Simulation summary

tetragonal silver iron disulfide (101) (I4̄2d, #122) (terminated by Ag over S, from the bulk band edges) was studied in HSE06 hybrid DFT, where its E_vac − E_VBM equals 6.41 eV.
Within r2SCAN meta-GGA, cubic Sr₆HfO₈ (210) (Fm3̄m, #225) (terminated by O over 2 Sr (out of Sr₄O₂) and O, from the bulk band edges) is found to have an E_vac − E_VBM of 4.12 eV.
The (11-20) surface of AgBS2 (R3c) (ending in Ag over AgS, from the bulk band edges) was studied in r2SCAN meta-GGA, where its E_vac − E_VBM equals 5.28 eV.
Within HSE06 hybrid DFT, monoclinic Al₂Ge₂O₇ (110) (C2/c, #15) (terminated by a half layer of Ge₂O₂ over O, from the bulk band edges) is found to have an E_vac − E_VBM of 8.74 eV.
The (100) surface of Ge5Te4S (Imm2) (ending in Ge5Te4S over Ge5Te4S, from the bulk band edges) was studied in HSE06 hybrid DFT, where its E_vac − E_VBM equals 4.51 eV.
Within HSE06 hybrid DFT, the (011) surface of Na2TmWO4(PO4) (Ibca) (ending in Na over Tm, from the bulk band edges) (remark: 4f levels left out) is found to have an E_vac − E_VBM of 7.18 eV.
Within HSE06 hybrid DFT, tetragonal LuCu₂O₄ (110) (I4₁/a, #88) (terminated by O over Lu, from the bulk band edges) is found to have an E_vac − E_VBM of 6.67 eV.
orthorhombic Pb₃ZrTi₂O₉ (100) (Pmm2, #25) (terminated by Pb₃O₃ over ZrTi₂O₆, from the bulk band edges) was studied in HSE06 hybrid DFT, where its E_vac − E_VBM equals 5.28 eV.